Computed values

Rb2TcI2Cl4 (I4/mmm); r2SCAN+rVV10; number of electrons in occupied 3p states per Cl atom 5.5; VBM-referenced center of mass of the occupied Cl 3p partial DOS -2.47 eV
orthorhombic AuCaInMg (Cmc2_1, #36); r²SCAN; interband imaginary permittivity ε″ at 0.5 eV 44; interband imaginary permittivity ε″ at 0.75 eV 42; interband imaginary permittivity ε″ at 1 eV 35; interband imaginary permittivity ε″ at 1.25 eV 26; interband imaginary permittivity ε″ at 1.5 eV 18; interband imaginary permittivity ε″ at 2 eV 18
tetragonal FeMnSi4 (P4/mmm, #123); r²SCAN; partial DOS of Mn 3d states at E_F per eV and Mn atom 1.14; partial DOS of Fe 3d states at E_F per eV and Fe atom 0.42; partial DOS of Si 3p states at E_F per eV and Si atom 0.097
tetragonal Cu2Si2Th (I4/mmm, #139); r²SCAN; B_0 138 GPa
cubic AuPdZn2 (Fm-3m, #225); r²SCAN; minimum Au–Zn interatomic distance 2.67 Å; minimum Pd–Zn interatomic distance 2.67 Å
cubic RhTi6Zn (Pm-3, #200); r²SCAN; average QTAIM charge of Ti 0.70 e; average QTAIM charge of Rh -2.52 e; average QTAIM charge of Zn -1.66 e
triclinic Li2SnSe3·7H2O (P-1, #2); r2SCAN+rVV10; number of electrons in occupied 5s states per Sn atom 1.3; VBM-referenced center of mass of the occupied Sn 5s partial DOS -7.32 eV; number of electrons in occupied 5p states per Sn atom 2.0; VBM-referenced center of mass of the occupied Sn 5p partial DOS -3.98 eV; number of electrons in occupied 2p states per O atom 5.1; VBM-referenced center of mass of the occupied O 2p partial DOS -5.20 eV
KTlZrF6 (P-31c); r²SCAN; electron effective mass m_n* (density of states) 1.1 m0; CB effective density of states at 300 K 2.9e+19 cm⁻³; spacing of the two lowest CBs 0.86 eV; effective mass (holes) 1.8 m0; effective hole mass for density of states calculations 1.7 m0; N_V (300 K) 5.6e+19 cm⁻³
orthorhombic C5H6AgN3O2 (Fdd2, #43); r2SCAN+rVV10; number of electrons in occupied 2p states per N atom 3.1; VBM-referenced center of mass of the occupied N 2p partial DOS -5.57 eV; number of electrons in occupied 1s states per H atom 0.6; VBM-referenced center of mass of the occupied H 1s partial DOS -5.67 eV
monoclinic Ca2MnO6Rh (C2/m, #12); r2SCAN+U; Drude plasma energy ħΩ_p 1.76 eV; rms electron group velocity at E_F 1.82 ×10⁵ m/s; ρ·λ 31.5 ×10⁻¹⁶ Ω m²; ħω_p,min 1.59 eV; ω_p,max 1.91 eV; resistivity × MFP along the best axis 29.7 ×10⁻¹⁶ Ω m²
monoclinic As2CuO6 (C2/c, #15); r2SCAN shifted to the HSE06 gap; long-wavelength refractive index 1.78; optical permittivity ε_opt 3.17; n(589 nm) 1.81; double refraction at long wavelengths 0.068; optical anisotropy Δn (589 nm) 0.074; Abbe no. 34
monoclinic Cl6Rb3Y (C2/c, #15); r2SCAN+rVV10; average QTAIM charge of Rb 0.87 e; average QTAIM charge of Y 2.17 e; average QTAIM charge of Cl -0.80 e
cubic Cu3O12Pd4Sr (Im-3, #204); r²SCAN; minimum Cu–O interatomic distance 1.87 Å; minimum Pd–O interatomic distance 2.03 Å; minimum Sr–O interatomic distance 2.69 Å
Tl4CeSe4 (C2/m); r2SCAN+rVV10 shifted to the HSE06 gap; computed onset–gap separation (E_onset − E_gap) 0.52 eV; direct optical absorption onset E_onset at 10 μm⁻¹ 2.26 eV; optical absorption coefficient for vertical transitions at a wavelength of 589 nm 7.9 per μm; ideal solar cell efficiency for a 0.5 μm thick absorber with direct absorption only 18.8 %
triclinic N3PTi (P-1, #2); r²SCAN; elastic tensor component C11 560 GPa; elastic tensor component C12 113 GPa; elastic tensor component C13 138 GPa; elastic tensor component C22 507 GPa; elastic tensor component C23 108 GPa; elastic tensor component C33 362 GPa
Bi2FeTiO6 (Pm); r2SCAN+U; magnitude of the Fe spin magnetic moment with spin-orbit coupling 3.27 Bohr magnetons
orthorhombic N2SSr4 (Cmcm, #63); r²SCAN; conduction-band effective mass 0.36 m0
Y2Mn3FeGe4 (P-4m2); r²SCAN; Y local moment -0.04 Bohr magnetons; Fe local moment 2.68 Bohr magnetons
orthorhombic AgBaScSe3 (Cmcm, #63); r2SCAN+rVV10; Ag-site V_zz -2.12 ×10²¹ V/m²; Ag quadrupolar asymmetry parameter η_Q 0.75; Ba-site V_zz 1.76 ×10²¹ V/m²; Ba quadrupolar asymmetry parameter η_Q 0.40; absolute value of eQV_zz/h at the barium nucleus 10.0 MHz; maximum barium nuclear quadrupole resonance (NQR) frequency 5.14 MHz
orthorhombic PdPtS2 (Pmna, #53); r²SCAN; mean atoms-in-molecules (AIM) basin volume for Pd 18.3 Å³; mean atoms-in-molecules (AIM) basin volume for Pt 21.1 Å³; mean atoms-in-molecules (AIM) basin volume for S 17.9 Å³
monoclinic Bi2LaLi3S6 (C2/m, #12); r²SCAN; minimum Li–S interatomic distance 2.58 Å; minimum Bi–S interatomic distance 2.80 Å; minimum La–S interatomic distance 2.88 Å
rhombohedral AuO2Sc (R-3m, #166); r²SCAN; ab-plane hole mass 0.36 m0; c-axis hole effective mass 1.7 m0
tetragonal O10Pu4Y (I4/m, #87); r²SCAN; magnitude of the Pu spin magnetic moment with spin-orbit coupling 3.34 Bohr magnetons; total m_s (with SOC) 14.42 μB per formula unit
NiRh2Ir (P4mm); r²SCAN; λ at the reflectance dip 390 nm; reflectance at the local minimum of the reflection spectrum 69 %
tetragonal KP2Rh2 (I4/mmm, #139); r²SCAN; interband ε_2 averaged over 800–2500 nm 7.7
hexagonal BN (P-6m2, #187); r2SCAN+rVV10 shifted to the HSE06 gap; direct optical absorption onset E_onset at 1 μm⁻¹ 5.86 eV; computed onset–gap separation (E_onset − E_gap) 0.20 eV; direct optical absorption onset E_onset at 10 μm⁻¹ 6.05 eV; optical absorption coefficient for vertical transitions at a wavelength of 589 nm 0.00 per μm; ideal solar cell efficiency for a 0.5 μm thick absorber with direct absorption only 0.0 %
monoclinic Br6CsKV (Cm, #8); r2SCAN+U+rVV10; average QTAIM charge of Cs 0.85 e; average QTAIM charge of K 0.88 e; average QTAIM charge of V 1.76 e; average QTAIM charge of Br -0.58 e
orthorhombic Ca2S5Sn2 (Cmc2_1, #36); r2SCAN+rVV10; shear elastic modulus 13.0 GPa; Young's modulus 33.3 GPa; lateral contraction ratio ν 0.28; density ρ 3.51 g/cm^3; bulk modulus B 18.9 GPa; A_U 5.2
Tl3ErSc2Se6 (C2/m); HSE06 (remark: 4f levels left out); computed min. direct gap 1.79 eV; computed band gap with SOC 1.14 eV; computed E_g^dir (with SOC) 1.66 eV
cubic FeMoNbV (F-43m, #216); r²SCAN; average QTAIM charge of Nb 0.62 e; average QTAIM charge of V 0.74 e; average QTAIM charge of Mo -0.77 e; average QTAIM charge of Fe -0.60 e
rhombohedral Al6AuGd2Si4 (R-3m, #166); r²SCAN; Gd local moment 7.08 Bohr magnetons
triclinic MoTi5 (P-1, #2); r²SCAN; interband imaginary permittivity ε″ at 0.5 eV 85; interband imaginary permittivity ε″ at 0.75 eV 60; interband imaginary permittivity ε″ at 1 eV 48; interband imaginary permittivity ε″ at 1.25 eV 38; interband imaginary permittivity ε″ at 1.5 eV 33; interband imaginary permittivity ε″ at 2 eV 23